DFT results

## (101) surface of α-cristobalite SiO₂ with 4.9 Q³ silanols/nm², band of the wag of CH2 bonded to C and O (mixed with the umbrella of CH3 bonded to C; 3 modes per cell) at the reacting site after the step O-H* + Hf(OEt)4 → O-Hf(OEt)3* + EtOH, cell covering 1.6 square nanometres
DFT (PBEsol) results
remark: such values missed their lab check in r2SCAN+rVV10; the product may have lower forms
harmonic wavenumber (intensity-weighted mean): 1340 cm-1